Computed values

cubic Ba$_2$CaRuO$_6$ (Fm-3m, cubic), (110)-oriented surface, 5.9 Å slab
functional: DFT-HSE06
remark: not the ground state
net magnetic moment μ: 0.20 μB per atom

rhombohedral CoRhF$_6$ (R-3, rhombohedral), (11-20)-oriented surface, 7.4 Å slab
functional: r2SCAN+rVV10
net magnetic moment μ: 0.50 μB per atom

hexagonal Sc$_2$FeCo$_3$ (P6$_3$/mmc, hexagonal), (10-10)-oriented surface, 8.4 Å slab
functional: DFT-r2SCAN
net magnetic moment μ: 1.03 μB per atom

rhombohedral Co$_4$Cu$_3$ (R-3m, rhombohedral), (11-20)-oriented surface, 6.2 Å slab
functional: DFT-r2SCAN
net magnetic moment μ: 1.08 μB per atom

arsenopyrite-type FeAsTe, (110)-oriented surface, 8.2 Å slab
functional: DFT-r2SCAN
net magnetic moment μ: 0.67 μB per atom

RuFeIr$_3$, film with its surfaces parallel to the (001) planes, thickness t ≈ 10 Å (ordered-cell indices)
functional: vdW-DF-C09
net magnetic moment μ: 0.32 μB per atom

tetragonal SrMnNiGe$_2$ (I-4m2, tetragonal), (100)-oriented surface, 6.2 Å slab
functional: DFT-PBEsol
net magnetic moment μ: 0.56 μB per atom

orthorhombic MnFe$_2$Co$_3$ (Cmmm, orthorhombic), (010)-oriented surface, 12.0 Å slab
functional: DFT-HSE06
net magnetic moment μ: 2.64 μB per atom

MnCo2Ni5 (Fmm2)
functional: WC
net magnetic moment μ: 1.25 μB per atom

Ti3Pd4In2 (P-3m1), (10-10) surface, 15.4 Å film
functional: DFT-HSE06
net magnetic moment μ: 0.28 μB per atom

MnP-type vanadium monosulfide, (010)-oriented surface, 4.7 Å slab
functional: DFT-r2SCAN
net magnetic moment μ: 0.18 μB per atom

triclinic Cu$_3$Nb$_2$O$_8$ (P-1, triclinic), (010)-oriented surface, 14.4 Å slab
functional: DFT-r2SCAN
remark: not the ground state
net magnetic moment μ: 0.23 μB per atom